the gas-phase ion-pair formation e⁻ + Ta(NtBu)F3 → TaF3⁻ + NtBu⁺ (rearranged) + e⁻ by B2GP-PLYP-D3(BJ)//ωB97X-D3(BJ) (remark: not checked against measurements) => thermochemical threshold energy at 0 K 11.43 eV
hydroxylated (-111) surface of monoclinic HfO2 with 2.3 terminal and 2.3 bridging OH groups per nm², Mo atom (bonded to 6 C) of intact adsorbed Mo(CO)6, coverage 0.76 per nm² by r²SCAN on r²SCAN+rVV10 geometries (remark: a bond of the surface opens) => Bader charge of Mo (ground state) 1.42 e, Bader charge of Mo (with the core hole, counting its charge) 1.11 e, adsorbate's gain of Bader electrons with the core hole (which overstates the charge transfer) 0.16
a 5-atom Ru cluster on Ta(110), unreacted with the surface by GGA-PBEsol (remark: the same calculation in r2SCAN+rVV10 missed its lab check) => energy of the heaped or upright form less the flat-lying form 2.86 eV
the gas-phase dissociative electron attachment e⁻ + SeCl(OEt) → SeCl + OEt⁻ by ωB97M-V//ωB97X-D3(BJ) (remark: not checked against measurements) => thermochemical threshold energy at 0 K 0.71 eV
clean Si(001)-2×1, strained by −3.0% in its plane, reaction SiH2Cl2(g) → SiH2Cl* + Cl* (dissociative adsorption; the two halves go to the two atoms of one dimer) at whichever two nearby dimer atoms give the lowest path (bare Si and bare Si), 2.22 nm² cell by transition-state theory on HSE06-D3(BJ)//r²SCAN+rVV10 (remark: r2SCAN+rVV10 missed its lab check on barriers) => log10 of the rate of crossing the barrier in s⁻¹ (from the gas at 1 Torr, per free site, 400 °C) 4.1, log10 of the rate of crossing the barrier in s⁻¹ (from the gas at 1 Torr, per free site, 600 °C) 3.5, log10 of the rate of crossing the barrier in s⁻¹ (from the gas at 1 Torr, per free site, 800 °C) 3.1, log10 of the rate of crossing the barrier in s⁻¹ (from the gas at 1 Torr, per free site, 1000 °C) 2.9, log10 of the rate constant of crossing the barrier in s⁻¹ (from the adsorbed state, 400 °C) 11.0, log10 of the rate constant of crossing the barrier in s⁻¹ (from the adsorbed state, 600 °C) 11.2
SnO2(110) (rutile, fluorinated, initial terminal F: 4.7 nm⁻², initial bridging F: 4.7 nm⁻², HF adsorbed: 3.1 nm⁻²), 1.29 nm² cell by HSE06//r²SCAN+rVV10 (remark: a rebuilt layer, which a real surface needn't reach; sensitive to the slab's thickness) => shift of the vacuum level from the unmodified surface (against the potential deep in the slab) -0.08 eV
amorphous InGaZnO4 (cooled at 270 K/ps), O atom (bonded to 1 In and 2 Ga; 2.20 Å from the defect) at an O vacancy (charge +2; the missing O was bonded to 2 In and 1 Zn; nearest metals Zn at 2.0 Å, In at 2.0 Å, In at 2.6 Å, Ga at 3.1 Å and Ga at 3.2 Å) by LAK on r²SCAN geometries (remark: such values missed their lab check; a learned potential made the glass) => quadrupole coupling C_Q of ¹⁷O 4.79 MHz
hydroxylated (-111) surface of monoclinic ZrO2 with 4.5 bridging OH groups per nm², N atom (in C9H24N3Zr; bonded to 2 C and Zr, and to Zr of the surface; one of 2 alike) of the adsorbed product of the step O-H* + Zr(NEtMe)4 → O-Zr(NEtMe)3* + HNEtMe, coverage 0.75 per nm² by PBEsol ΔSCF on r²SCAN+rVV10 geometries (remark: not checked against measurements; the product may have lower forms) => core-level N 1s binding-energy shift (relative to N bonded to 2 C and Zr in gaseous Zr(NEtMe)4) -0.21 eV
Cu (Fm-3m), cleavage through a sheet of Ca on Cu sites in the (111) plane, 4.52 Ca per nm² or 1 per 4 primitive cells of the plane, neutral cell, cut between atomic planes 2.06 Å apart by RPBE on rescaled r²SCAN geometries (remark: not checked against measurements) => relaxed work of separation (both faces together) 0.742 J/m²
gaseous Ge2, name: digermanium by CCSD(T)//ωB97X-D3(BJ) (remark: not checked against measurements) => vertical ionization energy 7.62 eV, adiabatic ionization energy 7.60 eV, vertical electron affinity 2.05 eV, adiabatic electron affinity 2.05 eV, anion vertical detachment energy 2.13 eV
NH3 adsorbed on Ru(0001) precovered with 1.9 acac per nm², 1.59 nm² cell, acac: acetylacetonate by r²SCAN+rVV10//rev-vdW-DF2 (remark: the same calculation in rev-vdW-DF2 missed its lab check on clean surfaces; the clean surface's cell may differ in width) => change in adsorption energy from the clean surface (positive if weaker) -0.42 eV
GaN (gallium nitride), point defect As_Ga, neutral, 1e20 defects/cm³ by r²SCAN + T-matrix and Boltzmann transport (remark: this method missed its lab check) => mean phonon-defect scattering rate from the mass change alone (1 THz) 0.00026 ns⁻¹, mean phonon-defect scattering rate from the mass change alone (1.5 THz) 0.0014 ns⁻¹, mean phonon-defect scattering rate from the mass change alone (2 THz) 0.0046 ns⁻¹, mean phonon-defect scattering rate from the mass change alone (3 THz) 0.031 ns⁻¹, mean phonon-defect scattering rate from the mass change alone (4 THz) 0.19 ns⁻¹, mean phonon-defect scattering rate from the mass change alone (6 THz) 0.73 ns⁻¹